DFT results

Al2SiO5 (C2/c) was studied in GGA-PBEsol (remark: doubtful: it includes the strain energy of another functional's geometry), where its ΔE relative to P1̄ equals 50.28 meV/atom.

AlCu (R3̄m, rhombohedral) was studied in PBE+D3 (remark: doubtful: it includes the strain energy of another functional's geometry), where its ΔE relative to P1̄ equals 62.82 meV/atom.

AgAl₃ (Pm3̄m, cubic) was studied in r²SCAN (remark: doubtful: it includes the strain energy of another functional's geometry), where its ΔE relative to P1̄ equals 58.91 meV/atom.